YAlN2(100) surface in Pna21
functional: r²SCAN
electron affinity (semilocal DFT): 0.80 eV
E_vac − E_VBM (semilocal DFT): 3.57 eV